Calculated properties

Calculations on the recoil ejection of Hf from the surface of reconstructed bare m-HfO2 (001), with O swapped for 2 F at 2.8 nm⁻² (kick along the outward normal to the Hf atom, which has 4 Hf-O and 2 Hf-F bonds to the surface and lies 1.21 Å below the highest atom, 1.06 nm² cell at 0 K, one trajectory after a recoil of 17.24 eV, the departing fragment being the kicked atoms with any ligands that hung on them, less any that have broken away) with r2SCAN molecular dynamics yield a rise of the departing fragment at 13.74 fs of 0.58 angstrom, a rise of the departing fragment at 25.52 fs of 1.02 angstrom, a rise of the departing fragment at 41.54 fs of 1.55 angstrom, a rise of the departing fragment at 58.96 fs of 2.04 angstrom, a rise of the departing fragment at 79.94 fs of 2.51 angstrom and a rise of the departing fragment at 109.33 fs of 3.02 angstrom.